An In atom (bonded to 5 O; 3.08 Å from the defect) at an O vacancy (charge +2; the missing O was bonded to 3 In and 1 Ga; nearest metals In at 2.2 Å, In at 2.3 Å, In at 2.4 Å, Ga at 2.4 Å and In at 3.1 Å) in amorphous indium gallium zinc oxide with an atomic ratio of In:Ga:Zn = 4:1:1 was studied in LAK on r²SCAN geometries (remark: such values missed their lab check, which had only other elements; a learned potential made the glass; the sign means little, as η is near 1), where its quadrupole coupling C_Q of ¹¹⁵In equals -114 MHz.
Within r²SCAN with semicore states, an In atom (bonded to 6 O at 2.12 to 2.27 Å) in non-crystalline InGaZnO₄ (undefected host, quenched structure no. 8) (remark: such values missed their lab check, which had only other elements; a learned potential made the glass) is found to have a quadrupole coupling C_Q of ¹¹⁵In of -185 MHz.
An In atom (bonded to 6 O; 2.74 Å from the defect) at interstitial H (charge +1; as a hydroxyl; nearest metals In at 2.6 Å, In at 2.7 Å, In at 2.7 Å, In at 3.0 Å and Ga at 3.0 Å) in amorphous InGaO_x (In/Ga = 1/1) was studied in LAK on r²SCAN geometries (remark: such values missed their lab check, which had only other elements; a learned potential made the glass; includes a lasting rearrangement of the glass), where its quadrupole coupling C_Q of ¹¹⁵In equals -179 MHz.
An In atom (bonded to 5 O; to 6 O without the defect; 3.64 Å from the defect) at an O vacancy holding one H (charge +1; as H on metal; the missing O was bonded to 2 In and 1 Ga; nearest metals Ga at 1.8 Å, In at 2.6 Å, In at 2.6 Å, Ga at 2.9 Å and In at 3.6 Å) in amorphous In-Ga oxide (In:Ga = 3:1) was studied in r2SCAN (remark: such values missed their lab check, which had only other elements; a learned potential made the glass; the sign means little, as η is near 1), where its quadrupole coupling C_Q of ¹¹⁵In equals 287 MHz and its field-gradient asymmetry η equals 0.91.
Within HSE06 on r²SCAN geometries, an In atom (bonded to 5 O; 3.48 Å from the defect) at an O vacancy holding two H (charge 0; as two H on metals; the missing O was bonded to 1 In and 3 Zn; nearest metals Zn at 1.9 Å, Zn at 2.1 Å, In at 2.1 Å, Zn at 2.8 Å and Zn at 3.3 Å) in amorphous indium gallium zinc oxide with an atomic ratio of In:Ga:Zn = 3:1:1 (remark: such values missed their lab check, which had only other elements; a learned potential made the glass) is found to have a quadrupole coupling C_Q of ¹¹⁵In of 231 MHz.
Within LAK on r²SCAN geometries, an In atom (with a share of the trapped electrons; neighbours O at 2.08, 2.11 and 2.17 Å; nearest metal In at 2.69 Å; 2.64 Å from the defect) at an O vacancy holding one H (charge -1; as H on metal; the missing O was bonded to 3 In; nearest metals In at 2.1 Å, In at 2.2 Å, In at 2.3 Å, In at 2.6 Å and In at 3.6 Å) in amorphous In-Ga-Zn oxide (In:Ga:Zn = 10:1:1) (remark: such values missed their lab check, which had only other elements; a learned potential made the glass; it may ionize in a larger cell; metals trap two of the electrons, and in HSE06 such forms are almost never as stable as charge +1) is found to have a quadrupole coupling C_Q of ¹¹⁵In of 95 MHz and a field-gradient asymmetry η of 0.55.
Within HSE06 on r²SCAN geometries, an In atom (bonded to 6 O; to 5 O without the defect; 3.87 Å from the defect) at interstitial H (charge -1; as H on metal; nearest metals In at 1.9 Å, In at 2.0 Å, Zn at 3.1 Å, Zn at 3.2 Å and In at 3.3 Å) in amorphous indium gallium zinc oxide with an atomic ratio of In:Ga:Zn = 2:1:2 (remark: such values missed their lab check, which had only other elements; a learned potential made the glass; the structure isn't a minimum in HSE06; usually not the lowest form at this charge) is found to have a quadrupole coupling C_Q of ¹¹⁵In of -216 MHz.
Within HSE06 on r²SCAN geometries, an In atom (with a share of the trapped electrons; neighbours O at 2.18, 2.20, 2.22 and 2.23 Å; nearest metal In at 3.09 Å; 2.04 Å from the defect) at an O vacancy (charge 0; the missing O was bonded to 3 In and 1 Zn; nearest metals In at 1.8 Å, In at 2.0 Å, Zn at 2.1 Å, In at 2.6 Å and Ga at 3.3 Å) in amorphous indium gallium zinc oxide with an atomic ratio of In:Ga:Zn = 2:1:1 (remark: such values missed their lab check, which had only other elements; a learned potential made the glass) is found to have a quadrupole coupling C_Q of ¹¹⁵In of 148 MHz and a field-gradient asymmetry η of 0.80.
Within LAK on r²SCAN geometries, an In atom (bonded to 5 O; to 6 O without the defect; 2.50 Å from the defect) at interstitial H (charge -1; as H on metal; nearest metals In at 1.8 Å, In at 2.3 Å, In at 2.5 Å, In at 2.5 Å and In at 3.2 Å) in non-crystalline In₂O₃ (remark: such values missed their lab check, which had only other elements; a learned potential made the glass; usually not the lowest form at this charge) is found to have a quadrupole coupling C_Q of ¹¹⁵In of -192 MHz.
An In atom (bonded to 5 O and 1 H; to 5 O without the defect; 1.95 Å from the defect) at an O vacancy holding one H (charge +1; as H on metal; the missing O was bonded to 1 In and 2 Zn; nearest metals Zn at 1.8 Å, In at 2.0 Å, Zn at 2.8 Å, Zn at 2.9 Å and Zn at 3.0 Å) in amorphous indium gallium zinc oxide with an atomic ratio of In:Ga:Zn = 1:1:2 was studied in r2SCAN (remark: such values missed their lab check, which had only other elements; a learned potential made the glass), where its quadrupole coupling C_Q of ¹¹⁵In equals 252 MHz and its field-gradient asymmetry η equals 0.27.
An In atom (bonded to 5 O; 3.66 Å from the defect) at interstitial H (charge -1; as H on metal; nearest metals In at 1.9 Å, In at 1.9 Å, Zn at 3.0 Å, Ga at 3.3 Å and In at 3.4 Å) in amorphous indium gallium zinc oxide with an atomic ratio of In:Ga:Zn = 2:2:1 was studied in r2SCAN (remark: such values missed their lab check, which had only other elements; a learned potential made the glass; usually not the lowest form at this charge), where its quadrupole coupling C_Q of ¹¹⁵In equals -220 MHz and its field-gradient asymmetry η equals 0.42.
Within HSE06 on r²SCAN geometries, an In atom (neighbours O at 2.06, 2.06, 2.08 and 2.10 Å; nearest metal Ga at 3.09 Å; 3.54 Å from the defect) at an O vacancy (charge +2; the missing O was bonded to 4 In; nearest metals In at 2.0 Å, In at 2.2 Å, In at 2.5 Å, Ga at 3.2 Å and In at 3.5 Å) in amorphous InGaO_x (In/Ga = 1/2) (remark: such values missed their lab check, which had only other elements; a learned potential made the glass; includes a lasting rearrangement of the glass; the sign means little, as η is near 1) is found to have a quadrupole coupling C_Q of ¹¹⁵In of -197 MHz and a field-gradient asymmetry η of 0.99.
An In atom (with a share of the trapped electrons; neighbours O at 2.21, 2.28 and 2.37 Å; nearest metal Zn at 3.04 Å; 4.13 Å from the defect) at interstitial H (charge -1; as a hydroxyl; nearest metals Ga at 2.4 Å, Zn at 2.6 Å, In at 3.0 Å, Ga at 3.1 Å and Zn at 3.3 Å) in amorphous indium gallium zinc oxide with an atomic ratio of In:Ga:Zn = 1:3:2 was studied in LAK on r²SCAN geometries (remark: such values missed their lab check, which had only other elements; a learned potential made the glass; metals trap two of the electrons, and in HSE06 such forms are almost never as stable as charge +1; includes a lasting rearrangement of the glass), where its quadrupole coupling C_Q of ¹¹⁵In equals -310 MHz and its field-gradient asymmetry η equals 0.60.
Within r2SCAN, an In atom (bonded to 6 O at 2.08 to 2.39 Å) in amorphous In-Ga-Zn oxide (In:Ga:Zn = 4:2:3) (defect-free, quenched sample 3) (remark: such values missed their lab check, which had only other elements; a learned potential made the glass) is found to have a quadrupole coupling C_Q of ¹¹⁵In of -311 MHz and a field-gradient asymmetry η of 0.49.
Within HSE06 on r²SCAN geometries, an In atom (bonded to 6 O; 2.87 Å from the defect) at interstitial H (charge -1; as a hydroxyl; nearest metals Zn at 2.6 Å, In at 2.8 Å, In at 2.9 Å, In at 3.1 Å and In at 3.1 Å) in amorphous indium gallium zinc oxide with an atomic ratio of In:Ga:Zn = 5:1:3 (remark: such values missed their lab check, which had only other elements; a learned potential made the glass; metals trap two of the electrons, and in HSE06 such forms are almost never as stable as charge +1; includes a lasting rearrangement of the glass) is found to have a quadrupole coupling C_Q of ¹¹⁵In of -200 MHz.
Within LAK on r²SCAN geometries, an In atom (bonded to 6 O at 2.11 to 2.35 Å) in amorphous indium gallium zinc oxide with an atomic ratio of In:Ga:Zn = 1:2:1 (undefected host, quenched structure no. 1) (remark: such values missed their lab check, which had only other elements; a learned potential made the glass) is found to have a quadrupole coupling C_Q of ¹¹⁵In of 204 MHz.